Computed values

With rev-vdW-DF2, we obtain for W(110) with subsurface interstitial N (least tightly bound of 6 adsorbed N per cell (10.5 per nm²), incorporated at its most favorable site up to 2.15 Å into the slab, with the others kept on the surface) a maximum host displacement Δr$_{max}$ due to all N atoms in the cell of 0.81 Å and a host-lattice strain energy per cell due to all N atoms of 2.86 eV.

Calculations on subsurface interstitial F under the Si-terminated C49-TiSi2(021) surface (axes a < c < b, 1.2 F atoms/nm², most stable site up to 2.37 Å deep) with rev-vdW-DF2 (remark: the real surface would probably be partly covered by its own adatoms; a host atom moved far off its site; metastable, as a structure with a displaced host atom lies lower) yield a maximum host-atom displacement Δr$_{max}$ of 1.27 Å and a host-lattice distortion energy E$_{dist}$ of 1.38 eV.

With rev-vdW-DF2, we obtain for the transition state of C penetration into the ferromagnetic Co(0001) surface (2.1 C/nm², most stable subsurface site at depth ≤ 2.15 Å ↔ most stable site at depth 2.15–4.3 Å) a maximum host-atom displacement Δr$_{max}$ of 0.29 Å and a host-lattice distortion energy E$_{dist}$ of 1.43 eV.

With rev-vdW-DF2, we obtain for subsurface interstitial F under the Ni/Si-terminated NiSi(010) surface (axes b < a < c, 1.7 F atoms/nm², most stable site up to 2.15 Å deep) (remark: metastable, as a structure with a displaced host atom lies lower) a maximum host-atom displacement Δr$_{max}$ of 1.17 Å and a host-lattice distortion energy E$_{dist}$ of 1.72 eV.

With rev-vdW-DF2, we obtain for subsurface F interstitial at the Si-terminated ZrSi$_{2}$(021) surface (axes c < a < b, the most weakly bound atom of an adsorbed layer of 4.9 F atoms/nm² (3 per cell), with the others left on the surface, most stable site up to 2.58 Å deep) (remark: metastable, as a structure with another adatom moved lies lower) a maximum host displacement Δr$_{max}$ due to all F atoms in the cell of 0.65 Å and a host-lattice strain energy per cell due to all F atoms of 1.91 eV.

With rev-vdW-DF2, we obtain for interstitial nitrogen in the subsurface region of stepped Ru(10-15) (least tightly bound of 10 adsorbed N per cell (9.9 per nm²), incorporated at its most favorable site up to 2.15 Å into the slab, with the others kept on the surface) a maximum host displacement Δr$_{max}$ due to all N atoms in the cell of 0.92 Å and a host-lattice strain energy per cell due to all N atoms of 4.55 eV.

Calculations on the transition state for diffusion of N into the Cu(100) surface (the most weakly bound atom of an adsorbed layer of 5.1 N atoms/nm² (3 per cell), with the others left on the surface, between its most stable site up to 2.15 Å deep and that 2.15 to 4.3 Å deep) with rev-vdW-DF2 yield a maximum host displacement Δr$_{max}$ due to all N atoms in the cell of 0.89 Å and a host-lattice strain energy per cell due to all N atoms of 1.80 eV.

Calculations on subsurface interstitial N under the Si-terminated PtSi(011) surface (axes b < a < c, 1.3 N atoms/nm², most stable site 2.37 to 4.73 Å deep) with rev-vdW-DF2 yield a maximum host-atom displacement Δr$_{max}$ of 1.00 Å and a host-lattice distortion energy E$_{dist}$ of 1.98 eV.

Calculations on the P adatom on the ferromagnetic Ni(111) surface (P at its most stable site, 2.1 atoms/nm²) with rev-vdW-DF2 yield a maximum host-atom displacement Δr$_{max}$ of 0.06 Å and a host-lattice distortion energy E$_{dist}$ of 0.05 eV.